Calculated properties

[HSE] O at an interstitial site in amorphous In-Zn oxide (In:Zn = 5:1 at. ratio), mean over 4 sites with 4 In around the defect's anion, Fermi level at the conduction band minimum, against ½O2 (remark: a learned potential made the glass; not checked against measurements, and a related check on crystals missed): E_form, charge state -2 = -0.01 eV
[RPBE//rev-vdW-DF2] Sc(CH3NC(CH3)NCH2)Cp2 adsorbed on Al/Sc-terminated Al3Sc(111) (remark: the same calculation in rev-vdW-DF2 missed its lab check; some starts fell apart, so it may be short-lived): formation energy relative to Sc(s), CH4(g), NH3(g) and H2(g) = 15.69 eV
[r²SCAN] single N-for-O substitution in amorphous-phase InGaZnO4, O site originally coordinated by Ga (1.83 Å) and three In (2.11, 2.18, 2.27 Å), EF at the CBM, referenced to ½N2 and ½O2 (remark: a learned potential made the glass; not checked against measurements, and a related check on crystals missed; one site in one model): E_form, charge state +1 = 5.59 eV, E_form, charge state -1 = 4.16 eV
[r²SCAN] O at an interstitial site in amorphous In-Zn oxide (In:Zn = 2:1 at. ratio), at a site where it rests at charge 0 as a peroxide ion, with O bonded to In at 2.07 Å, In at 2.37 Å, and O bonded to Zn at 2.02 Å, In at 2.26 Å, In at 2.28 Å, Fermi level at the conduction band minimum, against ½O2 (remark: a learned potential made the glass; not checked against measurements, and a related check on crystals missed; a single hole may be bound too weakly; one site in one model; includes a lasting rearrangement of the glass): E_form, charge state -1 = 0.01 eV
[r2SCAN+rVV10//rev-vdW-DF2] CH3CH2CH2C adsorbed on the Ru(10-11) surface (remark: the same calculation in rev-vdW-DF2 missed its lab check): reaction energy of formation from gaseous CH4 and gaseous H2 = 1.66 eV
[rev-vdW-DF2] CHCHC(O)CHCC adsorbed on the Rh(211) surface (remark: this method missed its lab check): ΔEf (vs. CH4(g), H2O(g), H2(g)) = 6.45 eV
[r2SCAN+rVV10//rev-vdW-DF2] Ti(CH3)2 on Si-terminated C54-TiSi2(111) (remark: the same calculation in rev-vdW-DF2 missed its lab check): formation energy (reference species: Ti(s), CH4(g), H2(g)) = 0.50 eV
[optB88-vdW//rev-vdW-DF2] adsorbed cyclo-C(CHC)CHCHCHCHCH on the (111) surface of molybdenum (remark: the same calculation in rev-vdW-DF2 missed its lab check): reaction energy of formation from gaseous CH4 and gaseous H2 = 6.38 eV
[optB88-vdW//rev-vdW-DF2] Ni(CH3CH(CH2)NCHCHNCH(CH3)CH3) adsorbed on Ni-terminated δ-Ni2Si(100) (axes b < a < c) (remark: the same calculation in rev-vdW-DF2 missed its lab check): formation energy relative to Ni(s), CH4(g), NH3(g) and H2(g) = 6.51 eV
[r2SCAN+rVV10//rev-vdW-DF2] SiI2OCH(CH2N(CH3)2)(CH3) adsorbed on Ni/Si-terminated NiSi(111) (remark: the same calculation in rev-vdW-DF2 missed its lab check): formation energy (against CH4(g), NH3(g), H2O(g), SiH4(g), HI(g) and H2(g)) = 0.20 eV
[DD-PBE0] nitrogen-on-oxygen substitutional defect in amorphous indium-gallium-zinc oxide (In:Ga:Zn molar ratio of 2:1:2), O site originally coordinated by Ga (1.90 Å) and three Zn (2.05, 2.05, 2.05 Å), EF at the CBM, referenced to ½N2 and ½O2 (remark: a learned potential made the glass; not checked against measurements, and a related check on crystals missed; a single hole may be bound too weakly; one site in one model): E_form, charge state 0 = 4.58 eV
[r2SCAN+rVV10//rev-vdW-DF2] NH2 adsorbed on the Ni(111) surface (remark: the same calculation in rev-vdW-DF2 missed its lab check): reaction energy of formation from gaseous NH3 and gaseous H2 = -0.50 eV